Computed values

- Ge(111), with one H on each top Ge atom, etch step (*Ge)GeF3 + HCl(g) → *GeH + GeClF3(g) (HCl breaking the last Ge-Ge back bond; once the site has reacted with 2 HF), 1.25 nm² cell: RPBE//r²SCAN+rVV10 (remark: r2SCAN+rVV10 missed its lab check on barriers) E(TS) − E(adsorbed reactants) 1.43 eV, barrier height relative to the separated reactants 1.44 eV
- clean β-Si3N4(0001) surface, surface Si atom (bonded to 3 N, and to C of the adsorbate; 0.3 Å below the adsorbate-free surface's top heavy atom) beside intact adsorbed SiMe4, adsorbed at an areal density of 0.67/nm²: r²SCAN on r²SCAN+rVV10 geometries (remark: the surface is metastable, as it has a lower form; at best metastable, as a reacted form is lower) Bader effective charge of silicon in the ground state 2.98 e, Bader charge of Si with the core hole (hole charge included) 2.70 e